## InAlPAs in No. 156
PBE results
a-axis lattice constant: 4.106 Å
c lattice constant: 6.800 Å
volumetric mass density: 4.142 g/cc
⟨d_NN⟩: 2.499 Å

## TaVN2 in No. 123, at 10 GPa
PBEsol results
a-axis lattice constant: 2.987 Å
c lattice constant: 4.213 Å
volumetric mass density: 11.48 g/cc
⟨d_NN⟩: 2.106 Å
shortest Ta–X distance (X in the first shell): 2.106 Å
longest Ta–X distance (X = first-shell neighbor): 2.112 Å

## Be15Cr6Pd8 in No. 121
PBE results
a-axis lattice constant: 7.700 Å
c lattice constant: 10.99 Å

## Ti2AlN MAX phase, -1% equibiaxial strain in (0001)
PBEsol results
a-axis lattice constant: 2.935 Å
c lattice constant: 13.61 Å
volumetric mass density: 4.474 g/cc
⟨d_NN⟩: 2.243 Å
shortest N–X distance (X in the first shell): 2.054 Å
longest N–X distance (X = first-shell neighbor): 2.054 Å
expt.: unstrained Ti2AlN (H phase, P63/mmc): a = 2.989, c = 13.614 Å (298 K); unstrained Ti2AlN (P63/mmc): density = 4.31 g/cm³ (ceramic)